## Hf2SiGeO8 (Imm2)
SevenNet-0+D3(BJ) (machine-learned potential) results
ΔE_f: -2.83 eV/atom

## Au2Na2TeSe (Amm2)
DFT-PBE results
ΔE_f: -0.54 eV/atom

## ordered Sn0.5Ge0.25Si0.25 (P3m1)
PET-MAD-S 1.6 (machine-learned potential) results
ΔE_f: 0.10 eV/atom

## VTi6C2N5 (R3m)
DFT-PBE results
remark: doubtful: it includes the strain energy of another functional's geometry
ΔE_f: -1.44 eV/atom

## MnZnO2 (P1)
r²SCAN+rVV10 results
remark: doubtful: it includes the strain energy of another functional's geometry
ΔE_f: -1.79 eV/atom

## HgZnO2 (Cmmm)
MACE-MPA-0 (machine-learned potential) results
ΔE_f: -0.91 eV/atom

## GeSnCl4 (C2/m)
WC results
remark: doubtful: it includes the strain energy of another functional's geometry
ΔE_f: -0.89 eV/atom

## Mn6Tb3GeSi2 (P63/mmc)
DFT-PBE results
ΔE_f: -0.29 eV/atom

## HfTiSe2Te2, sheet
DFT-PBE results
ΔE_f: -0.97 eV/atom

## MoFe7 (Im-3m)
DFT-PBEsol results
remark: doubtful
ΔE_f: 0.04 eV/atom

## Zr3Pt (P63/mmc)
DFT-PBE results
ΔE_f: -0.42 eV/atom

## MgGeN2 (R-3m)
PET-OMat-S+D3(BJ) (machine-learned potential) results
ΔE_f: -0.56 eV/atom